Formula & System & Functional & Mean bond length from La to the ligand's carboxyl O [Å] & Mean bond length from La to water [Å] & Number of hydrogen bonds donated to the outer waters & Number of hydrogen bonds accepted from the outer waters \\
\hline
[La(C$_{2}$H$_{3}$O$_{2}$)(H$_{2}$O)$_{8}$]²⁺ in aqueous solution & tricapped trigonal prismatic, singlet, ligand bound by 1 carboxyl O; ligand, in any protonation state: acetate & B3LYP-D4/C-PCM with 12 explicit outer waters & 2.628 & 2.673 & 11 & 5 \\